compound; method; remark; activation barrier from the adsorbed reactant [eV]
MoO(CH3)Cl3(ads) → MoOCl3(ads) + CH3(ads) on Mo(111); r²SCAN+rVV10//rev-vdW-DF2; "the same calculation in rev-vdW-DF2 missed its lab check; only an estimate, as no saddle converged; a reactant or product has no intact minimum; further bonds break past the saddle"; 1.12
the reaction CH3C(CH3)CH3* → CH3C(CH2)CH3* + H* on Ru(0001); RPBE//rev-vdW-DF2; the saddle is mainly another motion than the bond's breaking; 0.38